{"formula": "a-InGaZnO4 at a low density of 5.53 g/cm³", "case": "O atom (bonded to 1 Ga and 2 Zn; to 2 Ga and 1 Zn without the defect; 3.73 Å from the defect) at an O vacancy (charge +2; the missing O was bonded to 2 In, 1 Ga and 1 Zn; nearest metals Ga at 2.2 Å, In at 2.3 Å, In at 2.6 Å, Zn at 3.7 Å and Zn at 3.7 Å)", "xc": "LAK on r2SCAN geometries", "remark": "such values missed their lab check; a learned potential made the glass; includes a lasting rearrangement of the glass", "quadrupole coupling C_Q of ¹⁷O [MHz]": 3.81}